Computed values

Compound	Symmetry	Functional	Result
SrAg2AlS4	I222	r2SCAN	S quadrupolar coupling magnitude 13.9 MHz; max. NQR freq. (S) 7.90 MHz
NbRuSi	Pnma	r2SCAN	Ru quadrupolar coupling magnitude 16.5 MHz; max. NQR freq. (Ru) 4.96 MHz; silicon electric field gradient (Vzz) 1.14 ×10²¹ V/m²; asymmetry parameter of the electric field gradient at Si 0.02